Calculated properties

With r2SCAN+rVV10, we obtain for Sr2Pd4SnBi3 (space group P-4m2) an EFG tensor eigenvalue V_zz for Sr of -0.88 ×10²¹ V/m², an asymmetry parameter η of the Sr EFG tensor of 0.74, an absolute value of the nuclear quadrupole coupling constant of strontium of 6.47 MHz, a Sr NQR frequency ν_NQR (highest line) of 1.03 MHz, an EFG tensor eigenvalue V_zz for Sn of -13.2 ×10²¹ V/m² and an asymmetry parameter η of the Sn EFG tensor of 0.00.

Calculations on K4Au2BiSb (space group Amm2) with r2SCAN+rVV10 yield a V/N of 33.5 Å^3/atom.

Calculations on Sn5Sb (space group P6/mmm) with r2SCAN yield an EFG tensor eigenvalue V_zz for Sb of -11.2 ×10²¹ V/m², an asymmetry parameter η of the Sb EFG tensor of 0.00, an absolute value of the nuclear quadrupole coupling constant of antimony of 146 MHz and a Sb NQR frequency ν_NQR (highest line) of 43.9 MHz.

Calculations on Cs2SbH (space group Pnma) with r2SCAN+rVV10 yield a ΔE_f of -0.46 eV per atom.

With r2SCAN, we obtain for Ta2Ru5GaB2 (space group P4/mbm) a bare conduction-electron plasma energy E_p of 3.44 eV, a lowest bare plasma energy over all polarisations of 1.78 eV, an energy of the lowest-lying plasmon of 14.94 eV, a total solar absorptance of an opaque surface of 48 %, a luminous transmittance of a 10 nm thick film of 17 % and a spectral width of the indefinite-permittivity range of 0.07 eV.

Calculations on AgMg3(CO3)4 (space group C2) with r2SCAN yield a V/N of 10.1 Å^3/atom.

With r2SCAN, we obtain for Nb2RuPdSn2 (space group I-42d) an average QTAIM atomic volume of Nb of 16.1 Å^3, an average QTAIM atomic volume of Ru of 21.4 Å^3, an average QTAIM atomic volume of Pd of 21.5 Å^3 and an average QTAIM atomic volume of Sn of 21.9 Å^3.

Calculations on La2Ni3CuSb4 (space group P-4m2) with r2SCAN yield a L* (CIELAB colour) of 76, an a* (CIELAB colour) of 1, a colour coordinate b* of 4 and a C* value in CIELAB color space of 4.

Calculations on Sr2MnF6 (space group P42/mnm) with r2SCAN+U yield an ab-plane hole mass of 9.5 m₀.

Calculations on LaZrIn6 (space group P4/mmm) with r2SCAN yield an interband contribution to ε_2 at 0.5 eV of 101, an interband contribution to ε_2 at 0.75 eV of 41, an interband contribution to ε_2 at 1 eV of 22, an interband contribution to ε_2 at 1.25 eV of 22, an interband contribution to ε_2 at 1.5 eV of 34 and an interband contribution to ε_2 at 2 eV of 27.

Calculations on PdBiSb (space group P4/nmm) with r2SCAN+rVV10 yield a wavelength of the reflectance dip of 620 nm and a R_min at the reflectivity dip of 63 %.

Calculations on Pt2Te4Cl (space group R-3m) with r2SCAN+rVV10 yield an EFG tensor eigenvalue V_zz for Cl of 6.67 ×10²¹ V/m², an asymmetry parameter η of the Cl EFG tensor of 0.00, an absolute value of the nuclear quadrupole coupling constant of chlorine of 13.2 MHz and a Cl NQR frequency ν_NQR (highest line) of 6.59 MHz.

With r2SCAN, we obtain for Mg2Rh9Zn (space group P4/mmm) a V/N of 14.0 Å^3/atom.

Calculations on Zr2Fe12As7 (space group Pm) with r2SCAN yield a net magnetization of 0.44 T and a spin polarisation at the Fermi level of -38 %.

Calculations on CaYbZn4 (space group Imm2) with r2SCAN yield a calculated band gap of 0.00 eV.

With r2SCAN, we obtain for La2Pt3GaGe4 (space group P-4m2) a Re ε_r at 633 nm wavelength of 1.3 and an optical dielectric constant (imaginary part, 633 nm) of 18.

With r2SCAN, we obtain for Ta3AlB4 (space group Pmmm) a PDOS(E_F) of tantalum 5d orbitals per eV per atom of Ta of 0.92, a PDOS(E_F) of aluminum 3p orbitals per eV per atom of Al of 0.16 and a PDOS(E_F) of boron 2p orbitals per eV per atom of B of 0.086.

Calculations on ordered Cd0.75Zn0.25O (space group Cmmm) with r2SCAN yield an electron effective mass m* of 0.18 m₀.

Calculations on Li2La3AmSb2O12 (space group P1) with r2SCAN yield an average net Bader charge per Li atom of 0.91 e, an average net Bader charge per La atom of 2.17 e, an average net Bader charge per Am atom of 2.12 e, an average net Bader charge per Sb atom of 3.00 e and an average net Bader charge per O atom of -1.37 e.

Calculations on CrRh2O6 (space group P-31m) with r2SCAN yield an absorption cross section per unit volume of a small sphere in water from 400 to 700 nm of 12 μm²/μm³ and an absorption cross section per unit volume of a small sphere in water from 700 to 1350 nm of 12 μm²/μm³.

Calculations on YMg3Au2 (space group Pmc21) with r2SCAN yield a D(E_F) of 0.46 per eV per atom.

With r2SCAN, we obtain for Sc3Zr2S8 (space group C2/m) an absorption cross section per unit volume of a small sphere in water from 400 to 700 nm of 6.2 μm²/μm³ and an absorption cross section per unit volume of a small sphere in water from 700 to 1350 nm of 3.7 μm²/μm³.

With r2SCAN, we obtain for NdPdSn (space group P-62m) a PDOS(E_F) of neodymium 5d orbitals per eV per atom of Nd of 0.44, a PDOS(E_F) of palladium 4d orbitals per eV per atom of Pd of 0.12, a PDOS(E_F) of tin 5s orbitals per eV per atom of Sn of 0.030 and a PDOS(E_F) of tin 5p orbitals per eV per atom of Sn of 0.20.

With r2SCAN, we obtain for ordered Ga0.6Al0.4 (space group P-1) (remark: metallic, and in good metals electrons carry most of the heat) a Pugh's ratio B/G of 5.24, a longitudinal sound velocity v_L of 4.09 km/s, a S-wave velocity V_S of 1.60 km/s, a v_m of 1.81 km/s, a Debye characteristic temperature of 210 K and a κ_ph,min of 0.61 W m⁻¹ K⁻¹.

With r2SCAN, we obtain for alpha-CoSn3 a d ln M/d ln V of 4.67 and a bulk modulus under hydrostatic loading of 46.9 GPa.

Calculations on Ba3ZnFe2O9 (space group P-3m1) with r2SCAN+U yield a 2p orbital population per O atom (occupied states) of 5.1 and a centre of gravity of the occupied O 2p states with respect to the Fermi energy of -1.94 eV.

With r2SCAN, we obtain for SrPtCuAl5 (space group Imm2) a modulus of elasticity in shear of 58.6 GPa, a Young's modulus of 144 GPa, a Poisson's coefficient ν of 0.23, a density ρ of 5.43 g/cm3, a bulk modulus under hydrostatic loading of 87.0 GPa and a universal elastic anisotropy index of 0.08.

Calculations on AlNbO4 (space group Pnc2) with r2SCAN with spin–orbit coupling yield a SOC-induced valence-band spin splitting of 0.00 meV and a conduction band spin-splitting energy of 48 meV.

Calculations on MgTa2O6 (space group Pmn21) with r2SCAN yield a single-crystal elastic constant C44 of 93.4 GPa, a single-crystal elastic constant C55 of 76.2 GPa and a single-crystal elastic constant C66 of 70.6 GPa.

With r2SCAN, we obtain for ordered Ba0.5Sr0.5Sn2 (space group F-43m) an EFG tensor eigenvalue V_zz for Ba of 0.00 ×10²¹ V/m², an EFG tensor eigenvalue V_zz for Sr of 0.00 ×10²¹ V/m², an EFG tensor eigenvalue V_zz for Sn of 10.3 ×10²¹ V/m² and an asymmetry parameter η of the Sn EFG tensor of 0.00.

With r2SCAN, we obtain for Li2PtP2 (space group P4/mbm) a ΔE_f of -0.80 eV per atom.

Calculations on CdMoF6 (space group R-3) with r2SCAN+U yield an average QTAIM atomic volume of Cd of 14.3 Å^3, an average QTAIM atomic volume of Mo of 10.5 Å^3 and an average QTAIM atomic volume of F of 15.5 Å^3.